{"compound": "PbSe", "space_group": "Cmcm", "system": "ultrathin sheet, 4 layers thick", "method": "rev-vdW-DF2", "ionization potential [eV]": 4.63}